Calculations on C3N (Cmmm) with LDA yield a calculated energy gap between occupied and unoccupied states of 0.000 eV. Calculations on the (110) surface of ZnGeN2 (I-42d) (6.4 Å film) with SOGGA (remark: doubtful: it includes the strain energy of another functional's geometry) yield a surface energy σ of 1.9 J m⁻². With PET-OMat-S (machine-learned potential), we obtain for ScV3O6 (R3) a volume per atom of 11 Å³/atom. With r²SCAN, we obtain for an Al atom occupying a Sn lattice site (Al_Sn) (6-fold site) in Sn4SbP2 (R-3m) (1 out of 16) a substitution energy of -0.1 eV. With r²SCAN, we obtain for a Si atom occupying a Sb lattice site (Si_Sb) in ordered AlAs0.5Sb0.5 (C2/m) (1 out of 18) an average DOS within approximately ±0.4 eV of the Fermi level of 0.334 states/eV per atom. With HSE06+D3(BJ), we obtain for a sheet of TaMo4Se10 (P1) (1 layer) (remark: doubtful: it includes the strain energy of another functional's geometry) an enthalpy of formation of -0.6 eV per atom. Calculations on Ta4W3Ir (Pmmm) with r²SCAN yield a lattice constant a of 3.239 Å, a unit-cell parameter b of 4.543 Å and a c lattice constant of 9.034 Å. With HSE06, we obtain for Ti2Ni3 (Cmcm) a calculated band gap of 0.0 eV. Calculations on the (010) surface of barium azide (P21/m) (slab thickness = 4.3 Å) with HSE06 yield an average nearest-neighbour interatomic distance of 1.386 Å, a geometric slab thickness excluding atomic radii of 3.149 Å and a minimum distance between any two atoms of 1.157 Å. With MACE-MPA-0 (machine-learned potential), we obtain for Mn3FeB4 (Pc) a volume per atom of 8 Å³/atom. With PBEsol, we obtain for CaIrCoSi2 (I-4m2) an average DOS within approximately ±0.4 eV of the Fermi level of 0.399 states/eV per atom. With r²SCAN, we obtain for a B atom occupying a Si lattice site (B_Si) (site 1 of 2) in ordered Mg0.5Cd0.5SiP2 (I-4) (1 out of 8) a substitution energy of 1.8 eV.